DFT results

Q: What does r²SCAN give for Ca$_4$EuO(BO$_3$)$_3$ (EuCOB) in Cm?
A: The electron effective mass m* is 41.00 m₀.